DFT results

Co9Si(10-17) (#166) was studied in r2SCAN, where its surface formation energy equals 2.45 J m⁻². Li4NbO5 (#2) (start: HSE06) was studied in DFT (HSE06), where its HSE06 starting-point band gap for G0W0 equals 2.29 eV. Within r2SCAN+U, Nb2VO5 (#29) is found to have a cell volume per atom of 11.5 Å^3/atom. Bi2RuO6 (P-1) was studied in r2SCAN, where its formation energy per atom equals -1.15 eV atom⁻¹. Ta2NbO8 (#2) was studied in r2SCAN, where its magnetic moment per atom equals 0.00 Bohr magnetons per atom. trigonal Ge2Sb2Te5 was studied in r2SCAN+D4, where its cell volume per atom equals 31.5 Å^3/atom. RuVO5 (#9) was studied in r2SCAN+rVV10, where its mass per unit volume equals 5.35 g/cm^3, its energy relative to competing phases equals 18 meV/atom and its cohesive energy equals 5.47 eV atom⁻¹. Within r2SCAN+rVV10, Y2Zn2Se5 (#8) is found to have a cell volume per atom of 25.8 Å^3/atom.